Calculated properties

According to r2SCAN+rVV10, the etch step (*O)Si(CH3)3 + HF(g) + HF(g) → *OH + HF(g) + SiF(CH3)3(g) (HF breaking the last Si-O back bond, with a second HF as the proton's relay) on TMS-capped α-cristobalite SiO2(101) (2.4 OTMS/nm², 2.4 OH/nm²) (1.63 nm² cell) (remark: not checked against measurements) has a joint adsorption energy of both molecules prior to reaction, with negative values for bound states of -1.39 eV, a ΔE (separated reactants → separated products) of -0.43 eV, an energy of the adsorbed product state with respect to the separated reactants of -1.29 eV and a total desorption energy of both volatile products of 0.86 eV.
According to HSE06-D3(BJ)//r2SCAN+rVV10 with a ωB97M-V cluster correction, the etch step (*Si)SiH3 + HF(g) + H2O(g) → *SiH + H2O(g) + SiH3F(g) (HF breaking the last Si-Si back bond, with H2O as the proton's relay) on Si(111):H (1 H per top Si) (1.15 nm² cell) (remark: not checked against measurements) has a simultaneous adsorption energy of both reactant molecules (below zero when bound) of -0.63 eV, a ΔE_rxn with reactants and products at infinite separation of -0.96 eV, an energy change on forming the adsorbed products from the separated reactants of -1.39 eV and an energy cost of releasing both volatile products from the surface into the gas phase of 0.43 eV.